Crystal & Space group & Case & Theory & Remark & Result \\
\hline
N3 V4 & - & (100) film, thickness ≈ 8 Å, Cr substituted for the outermost V & DFT (PBEsol) & doubtful & mean density of states in a window of roughly ±0.2 eV centred on E$_{F}$ 0.825 states/eV per atom; spin polarization P close to the Fermi level -6.67 %; highest spin magnetic moment among all atomic sites 1.536 μ_B \\
hexagonal Co2 Hf3 Zn3(10$\bar{1}$0) surface & P$\bar{6}$2m, hexagonal & film thickness 5.8 Å & DFT (r2SCAN) & - & mean density of states in a window of roughly ±0.2 eV centred on E$_{F}$ 0.769 states/eV per atom \\
rhombohedral Hf3 Te8 V1 & R$\bar{3}$m, rhombohedral & sheet, 1 monolayer & GAM & - & mean density of states in a window of roughly ±0.2 eV centred on E$_{F}$ 0.467 states/eV per atom; spin polarization P close to the Fermi level 62.64 % \\
orthorhombic Ca3 In3 Sn2(010) surface & Cmcm, orthorhombic & film thickness 11.6 Å & DFT (r2SCAN) & - & mean density of states in a window of roughly ±0.2 eV centred on E$_{F}$ 0.387 states/eV per atom \\
HfMoN & P4/nmm & (100) surface, 9.5 Å film & r2SCAN+rVV10+SOC & - & mean density of states in a window of roughly ±0.2 eV centred on E$_{F}$ 0.548 states/eV per atom \\
LaHg2 & P6/mmm & (11-20) surface, 10.0 Å film & rev-vdW-DF2 & - & mean density of states in a window of roughly ±0.2 eV centred on E$_{F}$ 0.896 states/eV per atom \\
tetragonal Au4 Mn1 Y1(110) surface & P4/mmm, tetragonal & film thickness 5.0 Å & DFT (PBEsol) & doubtful & mean density of states in a window of roughly ±0.2 eV centred on E$_{F}$ 0.581 states/eV per atom; spin polarization P close to the Fermi level -32.71 % \\
orthorhombic Al1 Pd2(100) surface & Pnma, orthorhombic & film thickness 5.4 Å & DFT (PBEsol) & - & mean density of states in a window of roughly ±0.2 eV centred on E$_{F}$ 0.495 states/eV per atom \\
MoPt2Ag & P4/mmm & - & WC & - & mean density of states in a window of roughly ±0.2 eV centred on E$_{F}$ 0.565 states/eV per atom; Fermi-surface average of v$_{F}$ 5.388 10⁵ m/s \\
tetragonal C1 N3 Zr4(110) surface & P4/mmm, tetragonal & film thickness 11.5 Å & r2SCAN+D3(BJ) & - & mean density of states in a window of roughly ±0.2 eV centred on E$_{F}$ 0.345 states/eV per atom \\
monoclinic Cu4 Y3 Zn2(110) surface & C2/m, monoclinic & film thickness 7.8 Å & HISS & - & mean density of states in a window of roughly ±0.2 eV centred on E$_{F}$ 0.644 states/eV per atom \\
tetragonal Ag4 Mg2 Sr1(100) surface & I4/mmm, tetragonal & film thickness 14.3 Å & mTASK & - & mean density of states in a window of roughly ±0.2 eV centred on E$_{F}$ 0.359 states/eV per atom \\